First-principles data

Formula	Symmetry	Theory	Result
TiFe3Co4	Pmmm, #47	r2SCAN meta-GGA	number of electrons in occupied 3d states per Ti atom 3.0; barycentre of the filled part of the Ti 3d band referenced to the Fermi energy -2.70 eV; number of electrons in occupied 3d states per Fe atom 6.6; barycentre of the filled part of the Fe 3d band referenced to the Fermi energy -3.63 eV; number of electrons in occupied 3d states per Co atom 7.8; barycentre of the filled part of the Co 3d band referenced to the Fermi energy -2.94 eV
Tl3CeY2Te6	C2/m	r2SCAN+rVV10	number of electrons in occupied 6s states per Tl atom 1.9; occupied Tl 6s band centre relative to the VBM -5.24 eV; number of electrons in occupied 6p states per Tl atom 1.0; number of electrons in occupied 5d states per Ce atom 1.8; number of electrons in occupied 4f states per Ce atom 1.2; occupied Ce 4f band centre relative to the VBM -0.31 eV
VPd2Pt5	Pbam, #55	r2SCAN meta-GGA	number of electrons in occupied 3d states per V atom 3.7; barycentre of the filled part of the V 3d band referenced to the Fermi energy -2.40 eV; number of electrons in occupied 4d states per Pd atom 9.2; barycentre of the filled part of the Pd 4d band referenced to the Fermi energy -3.20 eV; number of electrons in occupied 5d states per Pt atom 8.9; barycentre of the filled part of the Pt 5d band referenced to the Fermi energy -3.43 eV
CeW2Si2C	P4/mmm	r2SCAN meta-GGA	number of electrons in occupied 5d states per Ce atom 2.3; barycentre of the filled part of the Ce 5d band referenced to the Fermi energy -3.49 eV; number of electrons in occupied 4f states per Ce atom 1.2; barycentre of the filled part of the Ce 4f band referenced to the Fermi energy -0.57 eV; number of electrons in occupied 5d states per W atom 5.0; barycentre of the filled part of the W 5d band referenced to the Fermi energy -3.38 eV
FeCuZn4	C2/m, #12	r2SCAN meta-GGA	number of electrons in occupied 3d states per Fe atom 6.9; barycentre of the filled part of the Fe 3d band referenced to the Fermi energy -2.67 eV; number of electrons in occupied 3d states per Cu atom 9.8; barycentre of the filled part of the Cu 3d band referenced to the Fermi energy -3.46 eV; number of electrons in occupied 3d states per Zn atom 10; barycentre of the filled part of the Zn 3d band referenced to the Fermi energy -7.89 eV
YAgGa	Imm2, #44	r2SCAN meta-GGA	number of electrons in occupied 4p states per Ga atom 2.6; barycentre of the filled part of the Ga 4p band referenced to the Fermi energy -2.34 eV
V8C3N2	C2/m	r2SCAN meta-GGA	number of electrons in occupied 3d states per V atom 3.7; barycentre of the filled part of the V 3d band referenced to the Fermi energy -2.63 eV; number of electrons in occupied 2p states per C atom 3.3; barycentre of the filled part of the C 2p band referenced to the Fermi energy -4.75 eV; number of electrons in occupied 2p states per N atom 4.1; barycentre of the filled part of the N 2p band referenced to the Fermi energy -6.32 eV
PdPt2Ag6	C2/m, #12	r2SCAN meta-GGA	number of electrons in occupied 4d states per Pd atom 9.6; barycentre of the filled part of the Pd 4d band referenced to the Fermi energy -2.07 eV; number of electrons in occupied 5d states per Pt atom 9.2; barycentre of the filled part of the Pt 5d band referenced to the Fermi energy -2.47 eV; number of electrons in occupied 4d states per Ag atom 9.9; barycentre of the filled part of the Ag 4d band referenced to the Fermi energy -4.51 eV
Sc2AgSn	Fm-3m, #225	r2SCAN meta-GGA	number of electrons in occupied 5p states per Sn atom 3.4; barycentre of the filled part of the Sn 5p band referenced to the Fermi energy -2.87 eV
La12Ni6Sn	Im-3, #204	r2SCAN meta-GGA	number of electrons in occupied 5s states per Sn atom 1.4; barycentre of the filled part of the Sn 5s band referenced to the Fermi energy -7.20 eV; number of electrons in occupied 5p states per Sn atom 3.0; barycentre of the filled part of the Sn 5p band referenced to the Fermi energy -1.81 eV
Tl2Cr2SnSe6	C2/m	r2SCAN+rVV10	number of electrons in occupied 6s states per Tl atom 1.9; occupied Tl 6s band centre relative to the VBM -5.11 eV; number of electrons in occupied 6p states per Tl atom 1.0; number of electrons in occupied 3d states per Cr atom 4.7; occupied Cr 3d band centre relative to the VBM -2.33 eV; number of electrons in occupied 5s states per Sn atom 1.3
Y4Bi2PSe	P2/m, #10	r2SCAN+rVV10	number of electrons in occupied 4d states per Y atom 2.0; number of electrons in occupied 6s states per Bi atom 1.6; barycentre of the filled part of the Bi 6s band referenced to the Fermi energy -11.16 eV; number of electrons in occupied 6p states per Bi atom 3.8; barycentre of the filled part of the Bi 6p band referenced to the Fermi energy -2.55 eV; number of electrons in occupied 3p states per P atom 4.0
SrPbCdO4	P2/m	r2SCAN meta-GGA	number of electrons in occupied 6s states per Pb atom 1.0; occupied Pb 6s band centre relative to the VBM -6.45 eV; number of electrons in occupied 6p states per Pb atom 0.9; occupied Pb 6p band centre relative to the VBM -2.81 eV; number of electrons in occupied 4d states per Cd atom 9.9; occupied Cd 4d band centre relative to the VBM -6.26 eV
CsPb2GaF8	P-1, #2	r2SCAN meta-GGA	number of electrons in occupied 4s states per Ga atom 0.4; occupied Ga 4s band centre relative to the VBM -5.72 eV; number of electrons in occupied 4p states per Ga atom 0.6; occupied Ga 4p band centre relative to the VBM -4.08 eV; number of electrons in occupied 2p states per F atom 5.6; occupied F 2p band centre relative to the VBM -2.33 eV
Sr2AcNbO6	P21/c	r2SCAN meta-GGA	number of electrons in occupied 6d states per Ac atom 1.2; occupied Ac 6d band centre relative to the VBM -2.20 eV; number of electrons in occupied 5f states per Ac atom 0.5; occupied Ac 5f band centre relative to the VBM -1.57 eV; number of electrons in occupied 4d states per Nb atom 2.5; occupied Nb 4d band centre relative to the VBM -3.15 eV
Ba6AuGa2N	P2_1/c, #14	r2SCAN meta-GGA	number of electrons in occupied 4p states per Ga atom 3.0; barycentre of the filled part of the Ga 4p band referenced to the Fermi energy -0.67 eV; number of electrons in occupied 2p states per N atom 4.8; barycentre of the filled part of the N 2p band referenced to the Fermi energy -1.86 eV